K2SiF2Br2Cl2 (Fmmm, no. 69) was studied in DD-RSH-CAM, where its calculated band gap equals 7.45 eV.
Within N12, the (010) facet of strontium zirconium selenide SrZrSe3 (Pnma, no. 62) (3.9 Å thick film) is found to have a calculated band gap of 1.61 eV.